DFT results

crystal & system & method & remark & result \\
\hline
α-cristobalite SiO$_2$(101) with 4.9 Q³ silanols/nm² & surface O atom (bonded to Si, and to Al of the adsorbate; 0.3 Å below the adsorbate-free surface's top heavy atom) beside the adsorbed product of the step O-AlMe(OiPr)* + O3 → O-AlMe(OCMe2-OOOH)* (earlier: AlMe2(OiPr) monomer binds at O-H and loses Me as CH4), coverage 0.61 per nm² & PBEsol ΔSCF on r²SCAN+rVV10 geometries & its lab check passed, but had no case like this; the product may have lower forms & O 1s XPS binding energy referred to the vacuum level of the surface before adsorption and calibrated to a single measured peak 536.74 eV; XPS chemical shift of O 1s from the substrate component -1.20 eV \\
hydroxylated monoclinic HfO2(-111), with 2.3 terminal OH and 2.3 bridging OH per nm² & surface O atom (bonded to 2 H and Hf; donating an H bond to O; 0.4 Å above the adsorbate-free surface's top heavy atom) beside intact adsorbed hexafluoroacetylacetone (enol), coverage 0.76 per nm² & r²SCAN ΔSCF on r²SCAN+rVV10 geometries & its lab check passed, but had no case like this; at best metastable, as a reacted form is lower; a bond of the surface opens & O 1s XPS binding energy referred to the vacuum level of the surface before adsorption and calibrated to a single measured peak 538.55 eV; XPS chemical shift of O 1s from the substrate component 3.35 eV; ΔBE_initial(O 1s) vs. substrate peak 1.41 eV; core-hole screening contribution to the O 1s BE shift relative to the substrate signal 1.94 eV \\